- tetragonal RaCu2S2 (I4/mmm, tetragonal): DFT (r2SCAN) electron band mass 0.38 m₀